Calculated properties

formula, symmetry, system, theory, remark, E_f [eV]
PtAgBi2O6, "R3, rhombohedral", "neutral Ag_Bi center (site 2 of 2), 30-atom cell, chemical potentials of the pure elements", PBEsol, -, 2.98
La3CrAl3Ge2, "P31m, trigonal", "neutral Cr_Al center, 27-atom cell, chemical potentials of the pure elements", SevenNet-0 (machine-learned potential), -, 1.04
Fr2MgH4, "I4/mmm, tetragonal", "neutral H_i center, 35-atom cell, chemical potentials of the pure elements", HSE06, -, 2.48
TaMo4, "I4/mmm, tetragonal", "neutral Mo_Ta center, 25-atom simulation cell, Ta-rich chemical potentials", SOGGA, doubtful: it includes the strain energy of another functional's geometry, 0.79
NiAsS, P213, "neutral S-on-As antisite, 24-atom cell, from the pure elements", rVV10, doubtful: it includes the strain energy of another functional's geometry, -0.01
Zr4P3S, "R-3m, rhombohedral", "neutral Vac_P center (site 2 of 2), 32-atom cell, chemical potentials of the pure elements", r²SCAN+SOC, doubtful: it includes the strain energy of another functional's geometry, 3.41
ScIn4GaN6, "P3, trigonal", "neutral Ga_In center (site 1 of 2), 36-atom cell, chemical potentials of the pure elements", LDA, doubtful: it includes the strain energy of another functional's geometry, -0.91
Fe2CoAl4, "I4/mmm, tetragonal", "neutral Al_i center, 28-atom cell, chemical potentials of the pure elements", PBEsol, -, -1.11
Cd7S3SeTe3, "R3m, rhombohedral", "neutral Vac_Cd center (site 7 of 7), 42-atom cell, chemical potentials of the pure elements", r²SCAN+D3(BJ), doubtful: it includes the strain energy of another functional's geometry, 3.95
Ti4N2PSb, "P-6m2, hexagonal", "neutral Sb_P center, 32-atom cell, chemical potentials of the pure elements", PET-MAD-S 1.6 (machine-learned potential), -, 2.84
HfPt2Si2, I4/mmm, "neutral Si vacancy, 25-atom cell, from the pure elements", MS1, doubtful: it includes the strain energy of another functional's geometry, 1.12
Ba2MgAg2, "P4/mbm, tetragonal", "neutral Vac_Mg center, 30-atom cell, chemical potentials of the pure elements", r²SCAN, -, 0.44
V3W, "Fm-3m, cubic", "neutral H_i center, 32-atom simulation cell, W-rich chemical potentials", PET-OMAD-S (machine-learned potential), -, -0.29
ScSeS, "P-1, triclinic", "neutral Vac_Sc center, 36-atom cell, chemical potentials of the pure elements", r²SCAN+D3(BJ), doubtful: it includes the strain energy of another functional's geometry, 7.92
Mg2Y3Au3Zn, "Cm, monoclinic", "neutral Y_Mg center, 27-atom cell, chemical potentials of the pure elements", SevenNet-l3i5 (machine-learned potential), -, 0.36
Heusler ScAu2Al, -, "neutral Al_Sc center, 32-atom cell, chemical potentials of the pure elements", PET-MAD-S 1.6 (machine-learned potential), -, 1.84